Relaxed structures from a DFT study of the In vacancy at the In core of the Lomer edge dislocation in InP (F-43m)

They can include metastable forms and reference structures, such as a clean host or a free molecule. Learned potentials proposed many of the starting structures, and made any amorphous part.

The defect in the dipole's cell (In279P280, charge +2, net moment 1 μB), relaxed in r2SCAN:
559
Lattice="20.6708 -20.9767 -2.0937 20.6722 20.9767 2.0832 0 0 16.707" pbc="T T T"
P 11.077 -5.452 -0.249
In 8.96 -6.866 -0.064
In 13.139 -6.926 -0.055
P 7.018 -5.3 -0.106
In 12.375 -1.394 -0.087
In 20.699 -18.762 -0.005
P 22.859 -17.258 -0.005
P 18.726 -17.207 -0.005
In 21.268 -12.778 -0.004
In 25.402 -12.806 -0.004
In 17.214 -12.654 0.003
In 13.136 -12.461 -0.002
P 23.351 -11.267 -0.005
P 27.556 -11.348 -0.006
P 19.286 -11.207 -0.001
P 11.024 -11.109 0.001
P 15.233 -11.105 0.007
In 17.239 -6.866 0.007
In 21.213 -6.742 -0.007
In 25.361 -6.734 -0.007
In 33.812 -6.651 -0.008
In 29.586 -6.65 -0.007
P 15.154 -5.467 0.029
P 19.131 -5.221 -0.008
P 23.238 -5.22 -0.007
P 27.416 -5.173 -0.007
P 35.983 -5.176 -0.009
P 31.698 -5.061 -0.007
In 9.619 -1.228 -0.011
In 1.557 -0.765 0.001
In 5.682 -0.834 0.014
In 16.289 -0.85 0.006
In 20.463 -0.765 -0.003
In 24.679 -0.733 -0.006
In 38.698 -0.736 -0.01
In 28.964 -0.646 -0.008
In 34.418 -0.648 -0.01
P 8.958 -8.257 2.038
In 11.001 -4.131 2.013
In 25.604 14.217 2.034
P 20.223 -20.204 2.084
In 23.123 -15.785 2.084
In 19.001 -15.743 2.086
P 21.111 -14.251 2.085
P 25.29 -14.327 2.079
P 17.115 -14.081 2.091
In 19.306 -9.767 2.09
In 23.369 -9.764 2.083
In 27.551 -9.797 2.082
In 11.019 -9.689 2.072
In 15.202 -9.672 2.073
P 13.096 -8.285 2.061
P 17.277 -8.267 2.097
P 25.453 -8.256 2.081
P 21.315 -8.221 2.082
P 29.624 -8.207 2.081
In 7.031 -4.028 2.075
In 14.992 -4.018 2.093
In 18.904 -3.766 2.086
In 23.018 -3.737 2.084
In 27.262 -3.66 2.082
In 36.123 -3.663 2.08
In 31.693 -3.509 2.081
P 9.049 -2.588 2.053
P 12.954 -2.598 2.069
P 5.242 -2.278 2.092
P 16.785 -2.278 2.087
P 20.878 -2.216 2.084
P 25.044 -2.203 2.083
P 38.338 -2.206 2.078
P 29.363 -2.113 2.081
P 34.022 -2.115 2.079
In 8.521 1.993 2.09
In 13.502 1.959 2.068
In 4.207 2.184 2.093
In 17.825 2.177 2.082
In 22.011 2.217 2.083
In 26.101 2.252 2.082
In 37.282 2.25 2.079
In 29.915 2.759 2.081
In 33.468 2.757 2.08
P 11.014 3.197 2.081
P 6.474 3.588 2.074
P 15.55 3.567 2.065
P 19.847 3.714 2.079
P 23.985 3.772 2.082
P 27.808 4.073 2.082
P 35.575 4.072 2.08
P 31.693 4.473 2.081
In 8.947 8.015 2.089
In 13.101 8.012 2.087
In 17.319 8.166 2.083
In 21.462 8.211 2.081
In 25.513 8.334 2.083
In 29.584 8.516 2.082
P 11.025 9.607 2.086
P 15.164 9.625 2.084
P 19.37 9.71 2.082
P 23.446 9.787 2.077
P 27.495 9.882 2.085
In 17.374 14.243 2.083
In 21.541 14.244 2.079
P 19.502 15.755 2.08
P 23.628 15.767 2.075
P 11.016 -5.521 4.127
In 27.527 11.326 4.144
P 25.484 12.778 4.127
In 20.696 -18.759 4.173
P 22.858 -17.26 4.171
P 18.723 -17.205 4.175
In 21.263 -12.777 4.173
In 25.404 -12.816 4.17
In 17.195 -12.633 4.17
In 13.126 -12.441 4.17
P 27.556 -11.353 4.17
P 23.352 -11.272 4.17
P 19.281 -11.205 4.178
P 11.019 -11.078 4.167
P 15.216 -11.074 4.166
In 8.947 -6.91 4.167
In 13.09 -6.907 4.17
In 17.198 -6.831 4.174
In 21.209 -6.744 4.171
In 25.361 -6.736 4.17
In 29.584 -6.651 4.169
In 33.804 -6.653 4.168
P 6.93 -5.431 4.166
P 15.111 -5.434 4.176
P 19.13 -5.227 4.173
P 23.239 -5.224 4.17
P 27.416 -5.174 4.169
P 35.971 -5.177 4.167
P 31.694 -5.061 4.168
In 9.653 -1.23 4.176
In 12.389 -1.237 4.179
In 1.555 -0.765 4.178
In 5.707 -0.847 4.18
In 16.33 -0.844 4.179
In 20.485 -0.762 4.174
In 24.689 -0.732 4.172
In 38.694 -0.735 4.167
In 28.968 -0.645 4.17
In 34.416 -0.647 4.168
P 7.933 0.599 4.171
P 14.102 0.598 4.17
P 3.746 0.738 4.176
P 18.293 0.74 4.172
P 22.488 0.776 4.173
P 26.7 0.834 4.172
P 36.684 0.831 4.168
P 30.575 1.38 4.17
P 32.808 1.379 4.17
In 11.02 4.802 4.177
In 6.665 5.09 4.172
In 15.376 5.076 4.161
In 19.593 5.193 4.169
In 23.715 5.239 4.171
In 27.695 5.506 4.17
In 35.69 5.503 4.17
In 31.693 5.823 4.171
P 8.923 6.437 4.173
P 13.121 6.433 4.17
P 17.422 6.643 4.165
P 21.606 6.731 4.168
P 25.602 6.904 4.172
P 29.589 7.135 4.174
P 33.798 7.135 4.173
In 11.026 11.17 4.175
In 15.173 11.177 4.173
In 19.361 11.214 4.17
In 23.454 11.255 4.151
P 17.274 12.719 4.17
P 13.1 12.768 4.173
P 21.416 12.761 4.165
In 19.693 17.236 4.173
In 23.802 17.214 4.176
P 21.826 18.76 4.172
In 25.523 8.356 6.249
P 23.447 9.799 6.241
P 27.501 9.918 6.237
P 20.224 -20.207 6.259
In 23.121 -15.785 6.258
In 18.991 -15.733 6.261
P 21.108 -14.252 6.26
P 25.288 -14.327 6.262
P 17.104 -14.064 6.262
In 19.297 -9.752 6.261
In 23.368 -9.765 6.257
In 27.55 -9.797 6.257
In 11.019 -9.686 6.261
In 15.21 -9.681 6.262
P 8.927 -8.306 6.261
P 13.11 -8.303 6.263
P 25.452 -8.257 6.258
P 17.268 -8.249 6.262
P 21.316 -8.222 6.259
P 29.622 -8.208 6.257
In 11.016 -4.136 6.264
In 7.044 -4.013 6.257
In 14.994 -4.017 6.264
In 18.91 -3.764 6.261
In 23.022 -3.739 6.259
In 27.264 -3.662 6.258
In 36.12 -3.665 6.256
In 31.693 -3.511 6.257
P 9.066 -2.59 6.265
P 12.97 -2.596 6.266
P 5.241 -2.281 6.263
P 16.795 -2.281 6.262
P 20.887 -2.217 6.26
P 25.048 -2.204 6.259
P 38.335 -2.207 6.255
P 29.364 -2.115 6.258
P 34.021 -2.116 6.256
In 8.512 2.001 6.264
In 13.532 1.999 6.263
In 4.207 2.182 6.264
In 17.839 2.185 6.262
In 22.018 2.223 6.262
In 26.104 2.256 6.261
In 37.28 2.252 6.257
In 29.915 2.762 6.259
In 33.467 2.759 6.259
P 11.021 3.197 6.263
P 6.466 3.596 6.264
P 15.578 3.594 6.262
P 19.858 3.723 6.262
P 23.991 3.779 6.264
P 27.81 4.079 6.262
P 35.573 4.074 6.26
P 31.692 4.476 6.261
In 8.946 8.008 6.263
In 13.102 8.004 6.262
In 17.314 8.154 6.259
In 21.466 8.215 6.252
In 29.583 8.539 6.253
P 11.025 9.601 6.262
P 15.163 9.62 6.26
P 19.365 9.703 6.257
In 25.52 14.147 6.251
In 17.355 14.237 6.26
In 21.506 14.232 6.259
P 19.475 15.75 6.26
P 23.583 15.747 6.258
In 20.698 -18.761 8.346
P 22.858 -17.258 8.346
P 18.724 -17.207 8.345
In 21.261 -12.776 8.345
In 25.398 -12.805 8.344
P 23.347 -11.266 8.347
P 27.554 -11.348 8.346
P 19.28 -11.204 8.344
In 21.208 -6.744 8.348
In 25.36 -6.736 8.346
In 29.583 -6.651 8.345
In 33.803 -6.653 8.344
P 6.928 -5.433 8.345
P 19.129 -5.228 8.349
P 23.238 -5.225 8.348
P 27.415 -5.175 8.346
P 35.97 -5.178 8.344
P 31.693 -5.061 8.345
In 5.706 -0.848 8.347
In 16.328 -0.844 8.345
In 20.483 -0.763 8.348
In 24.688 -0.733 8.347
In 38.694 -0.736 8.343
In 28.967 -0.647 8.346
In 34.416 -0.649 8.345
P 22.486 0.773 8.348
P 26.7 0.832 8.347
P 36.683 0.829 8.344
P 30.574 1.378 8.345
P 32.807 1.376 8.345
In 11.02 4.803 8.349
In 23.724 5.255 8.348
In 27.696 5.519 8.346
In 35.683 5.514 8.345
In 31.689 5.834 8.345
P 21.611 6.744 8.349
P 25.609 6.928 8.346
P 33.792 7.149 8.345
P 29.587 7.154 8.345
In 11.023 11.169 8.349
In 15.166 11.175 8.349
In 19.347 11.208 8.347
In 23.419 11.226 8.345
In 27.5 11.294 8.345
P 17.262 12.716 8.348
P 25.445 12.731 8.343
P 13.095 12.767 8.349
P 21.397 12.753 8.346
In 19.69 17.235 8.348
In 23.8 17.208 8.346
P 21.825 18.757 8.347
In 17.193 -12.631 8.353
In 13.126 -12.441 8.352
P 11.019 -11.078 8.356
P 15.214 -11.073 8.359
In 8.947 -6.911 8.355
In 13.089 -6.907 8.356
In 17.196 -6.83 8.35
P 11.015 -5.522 8.4
P 15.11 -5.433 8.353
In 9.651 -1.231 8.356
In 12.387 -1.239 8.353
In 1.556 -0.766 8.351
P 7.932 0.599 8.356
P 14.1 0.597 8.357
P 3.746 0.737 8.351
P 18.292 0.739 8.35
In 6.664 5.089 8.358
In 15.377 5.078 8.363
In 19.599 5.2 8.351
P 8.922 6.438 8.354
P 13.122 6.434 8.354
P 17.424 6.645 8.356
P 20.225 -20.206 10.437
In 23.121 -15.782 10.433
In 19 -15.742 10.433
P 25.281 -14.315 10.433
P 21.109 -14.25 10.434
P 17.113 -14.08 10.431
In 19.305 -9.766 10.433
In 23.367 -9.762 10.436
In 27.55 -9.795 10.434
P 17.276 -8.266 10.427
P 25.451 -8.255 10.436
P 21.313 -8.22 10.438
P 29.623 -8.205 10.435
In 7.03 -4.032 10.434
In 14.987 -4.016 10.435
In 18.901 -3.766 10.435
In 23.016 -3.738 10.435
In 27.261 -3.662 10.434
In 36.123 -3.665 10.432
In 31.693 -3.511 10.433
P 5.242 -2.28 10.435
P 16.782 -2.278 10.437
P 20.876 -2.217 10.437
P 25.043 -2.204 10.436
P 38.337 -2.207 10.432
P 29.362 -2.115 10.435
P 34.022 -2.117 10.433
In 8.523 1.985 10.441
In 4.207 2.185 10.435
In 17.825 2.179 10.439
In 22.011 2.221 10.434
In 26.101 2.255 10.434
In 37.28 2.251 10.431
In 29.914 2.761 10.431
In 33.466 2.759 10.432
P 11.013 3.197 10.445
P 19.847 3.717 10.439
P 23.985 3.777 10.432
P 27.807 4.077 10.43
P 35.573 4.073 10.43
P 31.691 4.475 10.429
In 8.945 8.016 10.437
In 13.1 8.012 10.438
In 17.319 8.167 10.439
In 21.467 8.218 10.443
In 25.524 8.357 10.443
In 29.583 8.539 10.438
P 11.023 9.607 10.439
P 15.163 9.625 10.439
P 19.37 9.711 10.44
P 23.448 9.8 10.449
In 25.518 14.146 10.436
In 17.355 14.237 10.437
In 21.505 14.231 10.435
P 19.474 15.749 10.436
P 23.582 15.747 10.434
In 11.019 -9.689 10.451
In 15.2 -9.671 10.452
P 8.959 -8.258 10.485
P 13.094 -8.283 10.467
In 10.997 -4.131 10.514
P 9.045 -2.589 10.477
P 12.948 -2.596 10.466
In 13.499 1.96 10.458
P 6.476 3.585 10.455
P 15.549 3.567 10.459
P 27.501 9.919 10.453
In 20.696 -18.759 12.524
P 22.855 -17.254 12.524
P 18.724 -17.205 12.524
In 21.267 -12.778 12.524
In 25.401 -12.805 12.524
In 17.213 -12.654 12.52
In 13.136 -12.46 12.525
P 23.35 -11.266 12.524
P 27.555 -11.347 12.523
P 19.286 -11.207 12.523
P 11.024 -11.108 12.523
P 15.233 -11.105 12.517
In 17.237 -6.866 12.517
In 21.211 -6.742 12.528
In 25.36 -6.734 12.525
In 33.811 -6.651 12.522
In 29.585 -6.649 12.523
P 15.152 -5.467 12.499
P 19.129 -5.222 12.529
P 23.237 -5.22 12.526
P 27.415 -5.173 12.524
P 35.983 -5.176 12.522
P 31.697 -5.061 12.522
In 1.555 -0.765 12.527
In 5.681 -0.83 12.511
In 16.282 -0.849 12.517
In 20.46 -0.763 12.523
In 24.678 -0.732 12.523
In 38.697 -0.736 12.52
In 28.963 -0.646 12.522
In 34.417 -0.648 12.521
P 18.254 0.727 12.53
P 3.732 0.752 12.528
P 22.469 0.771 12.524
P 26.692 0.831 12.522
P 36.685 0.829 12.52
P 30.572 1.379 12.52
P 32.806 1.377 12.52
In 11.014 4.818 12.523
In 6.656 5.11 12.525
In 15.377 5.095 12.528
In 19.591 5.196 12.526
In 23.714 5.24 12.522
In 27.694 5.507 12.521
In 35.689 5.504 12.519
In 31.692 5.823 12.519
P 8.918 6.448 12.527
P 13.119 6.442 12.528
P 17.425 6.653 12.528
P 21.605 6.732 12.527
P 25.601 6.904 12.519
P 29.588 7.136 12.517
P 33.797 7.135 12.516
In 11.025 11.173 12.527
In 15.172 11.18 12.527
In 19.362 11.218 12.528
In 23.453 11.254 12.54
In 27.528 11.326 12.547
P 17.273 12.72 12.528
P 13.099 12.77 12.528
P 21.416 12.763 12.53
In 19.693 17.235 12.524
In 23.803 17.214 12.518
P 21.826 18.758 12.523
In 8.961 -6.868 12.587
In 13.134 -6.923 12.583
P 7.011 -5.314 12.609
In 12.351 -1.395 12.622
In 9.584 -1.282 12.588
P 13.994 0.521 12.573
P 7.92 0.585 12.564
P 25.482 12.775 12.559
P 11.074 -5.447 12.782
P 20.226 -20.206 14.611
In 23.122 -15.783 14.614
In 19 -15.742 14.614
P 21.11 -14.25 14.614
P 25.282 -14.315 14.614
P 17.115 -14.077 14.615
In 19.314 -9.769 14.615
In 23.373 -9.764 14.613
In 27.553 -9.795 14.613
In 11.022 -9.725 14.616
In 15.252 -9.731 14.615
P 13.138 -8.376 14.616
P 8.933 -8.341 14.616
P 17.285 -8.267 14.616
P 25.455 -8.255 14.613
P 21.321 -8.222 14.614
P 29.625 -8.205 14.612
P 10.918 -4.197 14.622
In 14.985 -4.145 14.618
In 18.839 -3.763 14.614
In 7.466 -3.738 14.594
In 22.989 -3.735 14.613
In 27.252 -3.66 14.611
In 36.142 -3.663 14.61
In 31.696 -3.511 14.611
P 12.742 -2.97 14.62
P 5.405 -2.26 14.615
P 16.667 -2.294 14.615
P 20.828 -2.222 14.613
P 25.024 -2.205 14.612
P 38.37 -2.212 14.608
P 29.358 -2.115 14.611
P 34.033 -2.119 14.609
In 8.502 2.041 14.614
In 13.498 2.013 14.615
In 4.203 2.19 14.617
In 17.819 2.183 14.614
In 22.007 2.219 14.612
In 26.099 2.253 14.611
In 37.281 2.251 14.608
In 29.914 2.759 14.61
In 33.466 2.757 14.609
P 11.005 3.219 14.617
P 6.454 3.617 14.617
P 15.556 3.588 14.615
P 19.844 3.715 14.613
P 23.982 3.772 14.611
P 27.807 4.073 14.609
P 35.574 4.072 14.608
P 31.691 4.473 14.608
In 8.946 8.018 14.617
In 13.099 8.015 14.616
In 17.318 8.169 14.615
In 21.462 8.212 14.614
In 25.513 8.334 14.609
In 29.584 8.516 14.609
P 11.024 9.609 14.617
P 15.164 9.627 14.616
P 19.37 9.711 14.615
P 23.446 9.788 14.615
P 27.494 9.882 14.606
In 17.373 14.243 14.616
In 21.54 14.244 14.617
P 19.501 15.755 14.617
P 23.626 15.766 14.619
In 25.597 14.211 14.652
P 14.007 0.526 16.66
P 7.915 0.593 16.671
P 18.258 0.727 16.697
P 3.734 0.751 16.706
P 22.47 0.769 16.7
P 26.693 0.83 16.7
P 36.686 0.829 16.696
P 30.574 1.378 16.699
P 32.807 1.376 16.698
In 11.015 4.818 16.71
In 6.657 5.111 16.708
In 15.377 5.095 16.703
In 19.592 5.195 16.701
In 23.715 5.239 16.7
In 27.694 5.503 16.699
In 35.692 5.502 16.698
In 31.694 5.821 16.698
P 8.919 6.448 16.706
P 13.119 6.442 16.704
P 17.425 6.652 16.701
P 21.606 6.731 16.7
P 25.602 6.903 16.699
P 29.589 7.132 16.699
P 33.799 7.132 16.698
In 11.027 11.173 16.706
In 15.173 11.18 16.704
In 19.36 11.217 16.703
In 23.437 11.239 16.7
In 27.5 11.268 16.699
P 17.274 12.721 16.703
P 25.475 12.743 16.699
P 13.1 12.771 16.704
P 21.415 12.763 16.701
In 19.744 17.243 16.702
In 23.925 17.223 16.7
P 21.911 18.748 16.701
